Formula & Symmetry & Case & Functional & Result & experiment \\
\hline
CdTe & - & treated as non-magnetic & r²SCAN+rVV10 & bulk elastic modulus 42 GPa & CdTe (zincblende, F-43m): bulk modulus = 44.5 GPa \\
cubic V2SiO4 & Fd-3m, #227 & - & r²SCAN+U & bulk elastic modulus 204 GPa & - \\
Cs2MnF5 & P4/mmm & - & derived from the RPA on the spins' coupling (on r²SCAN+U's orbitals) & RPA stabilization energy of the lowest antiferro- or ferrimagnetic order over FM 27 meV per magnetic atom & - \\
ilmenite NaSbO3 & - & - & r²SCAN+rVV10 & formation energy from the elements -1.84 eV per atom & - \\